First-principles data

crystal  symmetry  system  functional  remark  result
Co4 Ga3 Ge1  P4/mmm  -  r2SCAN meta-GGA  the magnetic order is undecided  magnetic moment 0.20 μB/atom
InGa35N36  P3m1  -  r²SCANh  -  magnetic moment 0.00 μB/atom
Ba1 In1 Pb2 Zn1  I4mm  -  r2SCAN meta-GGA  -  volume 30.1 Å³/atom
As2 Cu1 In3 Se2  P-4m2  iron in an interstitial position  r²SCAN+rVV10, against HSE06's band edges  -  defect's deepest level, from the nearer band edge 0.18 eV
Ag2CdSiTe2Se2  C2  -  HSE06 hybrid DFT  -  calculated least direct gap 1.27 eV; calculated band gap with spin-orbit coupling 1.10 eV
spinel Y2CdSe4  Fd-3m  -  HSE06 hybrid DFT  -  calculated band gap 1.48 eV
Na1 Nb1 O2  P63/mmc  -  r2SCAN meta-GGA  no self-trapped carrier was found  hole self-trapping energy 0.00 eV
Sm4NiZn  F-43m  -  r2SCAN meta-GGA  -  volume 25.6 Å³/atom